Simulation summary

a-InGaZnO<sub>4</sub> cooled at a rate of 3 × 10¹² K/s, In atom (with a share of the trapped electrons; neighbours O at 2.11, 2.12, 2.22 and 2.41 Å; nearest metal In at 2.88 Å; 4.34 Å from the defect) at interstitial H (charge -1; as a hydroxyl; nearest metals Ga at 2.5 Å, Zn at 2.5 Å, In at 2.6 Å, In at 2.6 Å and Zn at 3.3 Å) / HSE06 ΔSCF on r2SCAN geometries (remark: not checked against measurements; a learned potential made the glass; it may ionize in a larger cell; metals trap two of the electrons, and in HSE06 such forms are almost never as stable as charge +1; without the cell's charged background, about 0.2 eV higher per unit of positive charge) / In 3d core-level shift (CLS) from the mean In binding energy in the pristine film: -1.03 eV
a-SiO<sub>2</sub> slab with 4.1 surface OH per nm², reaction O-[C4H12NSi]* + Ti(NMe2)4 → O-Ti(NMe2)3* + [C4H12NSi]NMe2 (Ti(NMe2)4 = tetrakis(dimethylamido)titanium) at a full inhibitor layer of bis(dimethylamino)dimethylsilane (bound by SiMe2(NMe2)2 + H* → SiC4H12N* + C2H7N; 2.1 per nm²), less one molecule per cell,, cell footprint 1.45 nm² / r2SCAN+rVV10 (remark: an unconfirmed saddle; one patch of a glass that a learned potential made; the reference layer relaxed to a lower form; the slab has a lower form) / q<sub>Bader</sub> of the reacting O atom at the transition state: -1.68 e / q<sub>Bader</sub> of the reacting Si atom at the transition state: 3.08 e / q<sub>Bader</sub> of the reacting Ti atom at the transition state: 2.05 e / q<sub>Bader</sub> of the reacting N atom at the transition state: -1.24 e
Pd_1 on clean GaN(10-10) / transition-state theory on HSE06//r2SCAN+rVV10 with r2SCAN+rVV10's prefactor (remark: the same calculation in r2SCAN+rVV10 missed its lab check on barriers) / single-path hopping rate in the second most favorable direction at 25 °C: 2.9 s⁻¹ / single-path hopping rate in the second most favorable direction at 100 °C: 700 s⁻¹ / single-path hopping rate in the second most favorable direction at 250 °C: 360000 s⁻¹ / single-path hopping rate in the second most favorable direction at 400 °C: 1.2e+07 s⁻¹
alpha-aluminum(III) oxide, point defect Cu<sub>i</sub>, global-minimum configuration found for each charge state / r²SCAN (remark: the supercell may bias an open shell's anisotropy; not checked against measurements) / P<sub>min</sub> (q = +3, E<sub>F</sub> at VBM), lowest principal value of the elastic dipole tensor P<sub>ij</sub> (P > 0 for expansion): 9.0 eV / intermediate principal value of the force dipole tensor (elastic dipole, positive for dilation of the crystal) in the +3 charge state, E<sub>F</sub> at the valence band top: 9.0 eV / maximum principal elastic dipole, charge +3, E<sub>F</sub> − E<sub>VBM</sub> = 0 (positive for expansion): 49.2 eV
clean ruthenium (0001) surface, reaction RuCpEt(CO)2 → C9H9O2Ru* + H* (by C-H scission; RuCpEt(CO)2 = dicarbonyl(cyclopentadienyl)(ethyl)ruthenium) at a full inhibitor layer of acetylacetone (enol) (bound by Hacac → C5H7O2* + ½ H2; 2.5 per nm²), cell footprint 1.57 nm² / rev-vdW-DF2//r2SCAN+rVV10 (remark: not checked against measurements; the inhibitors move aside, over an unknown barrier) / apparent barrier (transition state vs. separated reactants): 0.66 eV / E<sub>a</sub> from the adsorbed state: 1.36 eV / ΔE‡ shift of the TS level by the inhibitor (inhibited − uninhibited, best site on each): 3.19 eV / ΔE<sub>r</sub> for forming the adsorbed products from the non-interacting reactants: 0.12 eV
Zr(NMe2)4 adsorbed on hydroxylated rutile SnO2(110), with 4.7 terminal OH and 4.7 bridging OH per nm², molecular adsorption, coverage 0.78 nm⁻² / rev-vdW-DF2//r2SCAN+rVV10 (remark: not checked against measurements; the gap nearly closes, so it's sensitive to the cell and method; depends on the slab's thickness; at best metastable, as a reacted form is lower in r2SCAN+rVV10) / electronic adsorption energy ΔE<sub>ads</sub>, exothermic negative: -1.12 eV
loss of one H atom from adsorbed CH<sub>3</sub>CH<sub>2</sub>CH<sub>2</sub>CH to the surface, forming CH<sub>3</sub>CH<sub>2</sub>CH<sub>2</sub>C* and H*, on Al-terminated CuAl<sub>2</sub>(001) (θ phase) / harmonic transition-state theory on RPBE//rev-vdW-DF2 (remark: the surface itself rearranges) / log10 k<sub>fwd</sub> (s⁻¹) at 200 °C: -0.4 / log10 k<sub>fwd</sub> (s⁻¹) at 300 °C: 2.1 / log10 k<sub>fwd</sub> (s⁻¹) at 400 °C: 3.8 / log10 k<sub>b</sub> (s⁻¹ per site, unit coverages) at 300 °C: 4.4
amorphous In-Zn-O with In:Zn = 2:1, O atom (neighbours In at 2.10 Å (which has 4 O), In at 2.20 Å (6 O), In at 2.21 Å (5 O), In at 2.29 Å (6 O); 3.2 Å from the defect) at an O vacancy (charge +1; the missing O was bonded to 3 In; nearest metals In at 1.9 Å, In at 2.1 Å, In at 2.2 Å, Zn at 3.5 Å and Zn at 3.6 Å) / HSE06 on r2SCAN geometries (remark: a learned potential made the glass; the structure isn't a minimum in HSE06; it may ionize in a larger cell; this form is never the stable one in HSE06) / s contribution to the local spin moment in the PAW sphere: 0.006 electrons / atomic p spin population (PAW sphere): 0.048 electrons
layered h-ZnO (constrained to planar sheets), in-plane lattice fixed to that of wurtzite (0001) at -2% biaxial strain / r2SCAN+rVV10 / effective coordination number (ECN) of Zn: 3.0 / mean bond length around Zn: 1.827 Å / effective coordination number (ECN) of O: 3.0 / mean bond length around O: 1.827 Å
(H<sub>2</sub>)_i in amorphous In–Ga–Zn–O (In:Ga:Zn = 1:1:2), E<sub>C</sub> − E<sub>F</sub> = 0 eV, reference: H<sub>2</sub>(g) / HISS (remark: a learned potential made the glass; not checked against measurements) / σ(E<sub>form</sub>) over void-adjacent sites (intact H<sub>2</sub>, q = 0): 0.14 eV
Al3Sc [Pm-3m], O trapped at a vacancy of Al, O next to 3 Al and 2 Sc / RPBE on rescaled r2SCAN geometries (remark: not checked against measurements) / ZPE-uncorrected E<sub>bind</sub>(O_i–vacancy) with attraction taken as positive: 0.32 eV / E<sub>b</sub>(O–vacancy) for interstitial O (positive = bound, incl. r²SCAN ZPE): 0.34 eV
reaction TaCp(CO)4* + H* → Ta(CO)4* + CpH* on Si-terminated TaSi2(10-12) / rev-vdW-DF2 (remark: this method missed its lab check; the surface itself rearranges; a lower path, on which other bonds change too, may exist; DFT didn't follow the whole path) / activation barrier with respect to the separately adsorbed reactants: 1.58 eV
the reaction SiFCH3* → SiCH3* + F* on Ni-terminated δ-Ni2Si(100) (axes b < a < c) / rev-vdW-DF2 (remark: not checked against measurements) / surface reaction energy ΔE, each adsorbate in its own cell: 0.35 eV
transition state of the gas-phase addition Nb((CH3)3CN)(N(CH3)2)3 + SiH4 → NbH(SiH3NC(CH3)3)(N(CH3)2)3, singlet PES / ωB97X-D3(BJ) / r_Si–H (breaking bond): 1.60 Å / Si–H Mayer BO (bond being broken): 0.60 / forming Nb–H bond length: 2.00 Å / Nb–H Mayer bond order (forming bond): 0.34 / forming Si–N bond length: 1.93 Å / Si–N Mayer bond order (forming bond): 0.61
zircon-type hafnium(IV) silicate, F<sub>O</sub>-H<sub>i</sub> associate, global-minimum configuration found for each charge state / r²SCAN (remark: the pair may not be bound; not checked against measurements) / P<sub>min</sub> (q = +2, E<sub>F</sub> at VBM), lowest principal value of the elastic dipole tensor P<sub>ij</sub> (P > 0 for expansion): 2.9 eV / intermediate principal value of the force dipole tensor (elastic dipole, positive for dilation of the crystal) in the +2 charge state, E<sub>F</sub> at the valence band top: 5.1 eV / maximum principal elastic dipole, charge +2, E<sub>F</sub> − E<sub>VBM</sub> = 0 (positive for expansion): 7.5 eV
(111) surface of silicon with every outermost atom terminated by a single hydrogen atom, etch step (*Si)3Si(OH) + HF(g) → (*Si)2SiF(OH) + *SiH (HF breaking the Si-Si back bond), computational cell spanning 1.15 nm² in the surface plane / transition-state theory on HSE06-D3(BJ)//r2SCAN+rVV10 with a CCSD(T) cluster correction (remark: r2SCAN+rVV10 missed its lab check on barriers) / log10 reaction rate (s⁻¹ per free site, from gas, 1 Torr, 25 °C): -27.1 / log10 reaction rate (s⁻¹ per free site, from gas, 1 Torr, 250 °C): -14.3 / log10 reaction rate (s⁻¹ per free site, from gas, 1 Torr, 600 °C): -7.4 / log₁₀ of the surface reaction rate constant k (s⁻¹) from the adsorbed state at 25 °C: -23.8 / log₁₀ of the surface reaction rate constant k (s⁻¹) from the adsorbed state at 250 °C: -8.6 / log₁₀ of the surface reaction rate constant k (s⁻¹) from the adsorbed state at 600 °C: -0.5
ferroelectric orthorhombic hafnium(IV) oxide, Ti<sub>Hf</sub>-V<sub>O</sub> associate, global-minimum configuration found for each charge state / HSE (remark: the supercell may bias an open shell's anisotropy; its two charges lie on unlike sites or axes; not checked against measurements) / defect level E(+1/-1) − E<sub>v</sub>, hydrostatic strain with ΔV/V₀ = -1.5%: 4.230 eV / defect level E(+1/-1) − E<sub>v</sub>, hydrostatic strain with ΔV/V₀ = +1.5%: 4.227 eV / Fermi level above E<sub>V</sub> at which the stable charge state changes between +1 and -1, with -2% biaxial strain in the (001) plane: 4.176 eV / Fermi level above E<sub>V</sub> at which the stable charge state changes between +1 and -1, with +2% biaxial strain in the (001) plane: 4.262 eV / (+1/-1) charge transition level above the VBM at -1% strain under uniaxial stress along [100]: 4.212 eV / (+1/-1) charge transition level above the VBM at +1% strain under uniaxial stress along [100]: 4.241 eV
Ti2N [P42/mnm], Au on N's site / r²SCAN / μ(Au): 0.0 μ_B / relaxation volume ΔV<sub>rel</sub>: 18.3 Å³ / shortest Au-Ti interatomic distance: 2.26 Å
amorphous InGaZnO_x (In/Ga/Zn molar ratio 5/1/6), O atom (bonded to 2 In and 1 Zn; to 2 In and 2 Zn without the defect; 2.16 Å from the defect) at an O vacancy (charge +2; the missing O was bonded to 1 In, 1 Ga and 1 Zn; nearest metals Zn at 2.4 Å, Ga at 2.7 Å, In at 2.8 Å, Zn at 3.2 Å and Zn at 3.3 Å) / r²SCAN (remark: not checked against measurements; a learned potential made the glass; without the cell's charged background, about 0.2 eV higher per unit of positive charge; with the core hole its sign may differ) / initial-state O 1s binding energy relative to the average for oxygen in the defect-free film: -0.54 eV / O 1s BE shift (initial state only, same atom, defective minus pristine): -0.05 eV
CH<sub>2</sub>NH(ads) → CHNH(ads) + H(ads) on Si-terminated RhSi(011) (MnP type, axes b < a < c) / harmonic transition-state theory on optB88-vdW//rev-vdW-DF2 (remark: the same calculation in rev-vdW-DF2 missed its lab check on barriers) / log10 k<sub>fwd</sub> (s⁻¹) at 200 °C: 6.4 / log10 k<sub>fwd</sub> (s⁻¹) at 300 °C: 7.6 / log10 k<sub>fwd</sub> (s⁻¹) at 400 °C: 8.4 / log10 k<sub>b</sub> (s⁻¹ per site, unit coverages) at 300 °C: 7.1 / log10 of the reaction probability per incident gas molecule at 300 °C: 0.0
gas-phase oxidative addition of SiH<sub>4</sub> to [Ir(acac)(cod)] to give [IrH(SiH<sub>3</sub>)(acac)(cod)], acac: acetylacetonate, cod: 1,5-cyclooctadiene / ωB97M-V//ωB97X-D3(BJ) / Eckart tunnelling factor κ at 100 °C for the highest TS: 1 / Eckart tunnelling factor κ at 200 °C for the highest TS: 1 / Eckart tunnelling factor κ at 300 °C for the highest TS: 1 / Eckart tunnelling factor κ at 400 °C for the highest TS: 1
aqueous acid attack by H<sub>3</sub>O⁺ on cluster-modeled SiO<sub>2</sub> (Si(OH)<sub>2</sub>F-OSiH<sub>3</sub>) with hydrolytic Si-O bond rupture, 3 additional explicit water molecules, 1 M etchant, associative mechanism / DLPNO-CCSD(T)/CBS//B3LYP-D4 plus ωB97M-V/SMD solvation (remark: this method missed its lab check; in ωB97M-V/SMD it lies below a neighboring minimum, so is no barrier from that side; probably too high, as the hydronium must stay beside the bond) / ΔG‡(TS1) vs. separated reactants (Si–O formation, 25 °C): 65.2 kJ/mol
trigonal Te [P3121], interstitial Na / HSE (remark: a lower state may be missing; this method missed its lab check) / highest thermodynamically stable charge state: 1 e / q<sub>min</sub> (lowest stable charge state): 0.00 e
amorphous In-Zn-O with In:Zn = 1:5, O atom (neighbours Zn at 2.02 Å (which has 5 O), Zn at 2.05 Å (5 O), In at 2.20 Å (6 O), In at 2.26 Å (5 O)), undefected host, quenched structure no. 2 / HSE06 ΔSCF on r2SCAN geometries (remark: not checked against measurements; a learned potential made the glass) / O 1s core-level shift (CLS) from the mean O binding energy in the pristine film: -0.22 eV
layered hexagonal phase of AlN with a gadolinium cation fraction of 8.33%, constrained to stay flat, stress-free, Al<sub>44</sub>Gd<sub>4</sub>N<sub>48</sub> SQS supercell, one configuration / r2SCAN+rVV10 / Q<sub>Bader</sub>(Al), mean: 2.52 e / Q<sub>Bader</sub>(Gd), mean: 1.86 e / Q<sub>Bader</sub>(N), mean: -2.46 e
amorphous Si3N4 with 4.3 NH2 and 4.3 NH per nm², Mo(C6H6)2 adsorbed on a full inhibitor layer of acetic acid (bound by AcOH + NH2* → C2H3O2* + NH3; 4.3 per nm²), less one molecule per cell,, 1.16 nm² cell, gas at 10 Pa / transition-state theory on ωB97M-V//r2SCAN+rVV10 (remark: not checked against measurements; a structure isn't fully relaxed; one patch of a glass that a learned potential made; the slab has a lower form; with estimated vibrations) / log10 of the equilibrium site occupancy (fraction of sites) by the intact molecule at 250 °C, neglecting reactions: -4.2
amorphous InGaZnO_x (In/Ga/Zn molar ratio 5/1/3), O atom (bonded to 2 In, 1 Ga and 1 Zn; 3.74 Å from the defect) at an O vacancy holding one H (charge +1; as H on metal; the missing O was bonded to 3 In and 1 Zn; nearest metals Zn at 1.8 Å, In at 2.2 Å, In at 2.3 Å, In at 2.5 Å and In at 3.6 Å) / LAK on r2SCAN geometries (remark: such values missed their lab check; a learned potential made the glass) / electric quadrupole coupling constant C_Q of the O-17 nucleus: -1.25 MHz
anatase TiO2, (001) film clamped to the lattice of CaRuO3, space group I41/amd, the ideal anatase cell's axes a ≤ b, single domain at 0 K and fixed strain / LDA (remark: the same calculation in r2SCAN+rVV10 missed its lab check) / ΔD/(ε<sub>0</sub> ΔE) normal to the film between E = ±1 MV/cm: 27.1 / out-of-plane polarization change ΔP<sub>⊥</sub> under an applied field of 1 MV/cm: 2.31 μC/cm² / out-of-plane energy storage density at 1 MV/cm: 1.15 J/cm³
bare Re(0001), etch step CH3Cl(g) → CH3 (on 3 Re) + Cl (on 3 Re) (CH3Cl breaking its C-Cl bond), 1.05 nm² cell / transition-state theory on rev-vdW-DF2//r2SCAN+rVV10 (remark: not checked against measurements; its electronic state is in doubt) / log10 of the rate per empty site in s⁻¹ for gas-phase reactant at 1 Torr crossing the barrier at 250 °C: 4.4 / log10 of the rate per empty site in s⁻¹ for gas-phase reactant at 1 Torr crossing the barrier at 600 °C: 4.2 / log10 k (k in s⁻¹) at 25 °C, starting from the adsorbed state: 6.6 / log10 k (k in s⁻¹) at 250 °C, starting from the adsorbed state: 9.5 / log10 k (k in s⁻¹) at 600 °C, starting from the adsorbed state: 11.2
free-standing α-Ga<sub>2</sub>O<sub>3</sub>(11-20) slab (corundum, R-3c) with 6 cation layers, indexed with a = 5.0 Å, b = 5.0 Å, c = 13.4 Å, coverage of 4 H<sub>2</sub>O per 39 Å² on each surface / PBEsol on r2SCAN+rVV10 geometries (remark: not checked against measurements; some molecules are loosely bound and turn easily; sensitive to the arrangement of H) / abs. face-to-face vacuum-level offset: 0.03 eV
Ti<sub>5</sub>Si<sub>3</sub>(0001) slab with Si/Ti termination and a N(CH<sub>3</sub>)<sub>2</sub> adsorbate layer, 1.44 nm² of surface per periodic cell / optB88-vdW//rev-vdW-DF2 (remark: not checked against measurements; its magnetic state may differ from rev-vdW-DF2's; the program warned about an electronic state) / Ē_f per adsorbate (θ = 1.4 nm⁻², zero of energy: CH<sub>4</sub>(g), NH<sub>3</sub>(g), H<sub>2</sub>(g)): 0.21 eV / Ē_f per adsorbate (θ = 2.1 nm⁻², zero of energy: CH<sub>4</sub>(g), NH<sub>3</sub>(g), H<sub>2</sub>(g)): 0.28 eV / Ē_f per adsorbate (θ = 2.8 nm⁻², zero of energy: CH<sub>4</sub>(g), NH<sub>3</sub>(g), H<sub>2</sub>(g)): 0.41 eV / Ē_f per adsorbate (θ = 3.5 nm⁻², zero of energy: CH<sub>4</sub>(g), NH<sub>3</sub>(g), H<sub>2</sub>(g)): 0.51 eV / Ē_f per adsorbate (θ = 5.6 nm⁻², zero of energy: CH<sub>4</sub>(g), NH<sub>3</sub>(g), H<sub>2</sub>(g)): 1.09 eV
CH<sub>3</sub>CH<sub>2</sub>CH<sub>2</sub>(ads) on the mixed Sc–Si termination of ScSi(010) (unit cell edges c < a < b) / rev-vdW-DF2 (remark: the program warned about an electronic state) / sum of net atomic Bader charges over the adsorbate: -0.66 e / adsorbate-induced work function change, one adsorbate per 1.16 nm²: -0.06 eV / maximum harmonic vibrational wavenumber of the adsorbate: 3012 cm-1